Computed values

- ZrNbGe₂Si₂ in C2, monoclinic: MACE-MPA-0 (machine-learned potential) K_0 163 GPa
- Sc₂Se₂Te in I-4m2, tetragonal: LDA formation energy from the elements -1.35 eV atom⁻¹
- InAlO₃ in C2/m, monoclinic: PBE atomic volume 11.3 Å3/atom
- TiTaNbN₃ in Imm2, orthorhombic: LDA theoretical band gap 0.00 eV
- Ba2ZrTiO6 in P4/mmm: RPBE (remark: doubtful: it includes the strain energy of another functional's geometry) formation energy from the elements -2.92 eV atom⁻¹
- zinc silicon nitride in R3m, rhombohedral, under biaxial strain of -2.4% in the (0001) plane: PET-MAD-S 1.6 (machine-learned potential) frequency of the lowest Γ-point optical mode (negative values denote imaginary frequencies) 177.4 cm-1
- TaAsCl in R3m, rhombohedral, at p = 1 GPa: optB88-vdW atomic volume 19.8 Å3/atom
- Pb₃Ti₂SnO₉ in Pm, monoclinic: r2SCAN smallest first-neighbour distance of titanium 1.786 Å, largest Ti–ligand distance in the first coordination shell 2.262 Å
- RuNi₆Al in P4/mmm, tetragonal: PBE magnetization M 0.46 μ_B/atom
- CuO in P63/mmc: PBE+D3(BJ) a-axis length 3.205 Å, lattice parameter c 17.00 Å, ρ_calc 5.242 g/cm3, ⟨d_NN⟩ 1.851 Å, smallest first-neighbour distance of copper 1.850 Å, largest Cu–ligand distance in the first coordination shell 1.851 Å [observed: CuO (C2/c): density = 6.4 g/cm³ (293 to 298 K)]
- SnGeSeTe, freestanding sheet, uniaxially strained in-plane by -0.8%, normal to a shortest lattice vector: PBE+D3(BJ) (remark: doubtful) IP 4.29 eV
- SbTiNbO₆ in P-1, triclinic, under biaxial strain of +1% in the (001) plane: GLLB-SC hole effective mass (harmonic mean over directions) 1.304 mₑ